With r2SCAN+U, we obtain for Ca2CoO4 (P21/c) a m_e*[010] of 25 m_e and an electron effective mass at 26° from the normal to the bc plane of 47 m_e.

With r²SCAN, we obtain for mercuric chromate (P21/c) an electron m* at 10° relative to the a axis of 1.3 m_e, a m_e*[010] of 5.7 m_e and an electron effective mass in a direction tilted 10 degrees from the perpendicular to the ab plane of 14 m_e.

With r2SCAN+rVV10, we obtain for K2PbGeBr6 (R3) a m_e* (∥ ab) of 0.64 m_e and a m_e*[001] of 0.52 m_e.

With r²SCAN, we obtain for TcK2N3 (Cmcm) a m_e*[001] of 0.19 m_e, a m_e*[010] of 1.4 m_e and an electron effective mass along [100] of 24 m_e.

With r2SCAN+rVV10, we obtain for AlHg2KSe4 (I222) an electron effective mass along [100] of 0.16 m_e, a m_e*[010] of 0.27 m_e and a m_e*[001] of 0.40 m_e.

With r2SCAN+rVV10, we obtain for C12H14N4O6 (P-1) an effective mass of electrons at an angle of 7° to [110] of 2.9 m_e and an effective mass of electrons at an angle of 4° to [1−10] of 5.5 m_e.

With r2SCAN+rVV10, we obtain for MgSiF6·6H2O (P21/c) an effective mass of electrons at an angle of 9° to [101] of 0.56 m_e, an electron m* at 23° relative to the a axis of 0.58 m_e and a m_e*[010] of 0.59 m_e.

With r2SCAN+U, we obtain for NiSrF4 (Cmc21) an electron effective mass along [100] of 5.8 m_e and a m_e*[001] of 24 m_e.